Computed values

monoclinic Li7Sr4CuSi4O16 (space group P2) / r2SCAN / formation energy -2.8 eV/atom
(1 1 0)-oriented orthorhombic Nd7VO4Se8 surface (space group Pbam) / r2SCAN (remark: may be polar) / surface energy 0.7 J/m2
tetragonal Be3Zr2O7 (space group P-42_1m) / r2SCAN / shear modulus 115 GPa / Young's modulus 289 GPa
CoNi4Sb4Te (space group Cmcm), (010) surface, slab: large / r2SCAN / adsorption energy of H by r2SCAN -0.34 eV / adsorption energy of S by r2SCAN -0.11 eV / adsorption energy of H less that of S by r2SCAN -0.23 eV
(1 1 0)-oriented orthorhombic VNiPt surface (space group Imm2), nonmagnetic calculation / r2SCAN / surface energy 2.2 J/m2
(0001)-oriented trigonal BaZn3O4 surface (space group P3_121) / band alignment in G0W0 (on r²SCAN's bands) / ionisation energy by G0W0 5.34 eV / electron affinity by G0W0 1.85 eV
(10-14)-oriented rhombohedral TiTaC2 surface (space group R-3m), slab: large / BEEF-vdW, on RPBE's structures / adsorption energy of H by BEEF-vdW 0.15 eV
Hg2Ta2O7 (space group Imma) / HSE06 / formation energy -2.0 eV/atom
orthorhombic Pt3Si (space group Pnma) / PBEsol / volume 15 Å³/atom
orthorhombic ordered Ni2Sn0.5Ge0.5 (space group Pmn2_1) / r2SCAN / formation energy -0.1 eV/atom
orthorhombic ordered BeTe0.25S0.75 (space group Pmc2_1) / HSE06 / volume 16 Å³/atom
triclinic CuTa12Mo11O48 (space group P1) / r²SCAN+U / largest atomic moment 1.71 μB / magnetisation 0.01 T / lead of parallel spins over the best other order -63 meV per magnetic atom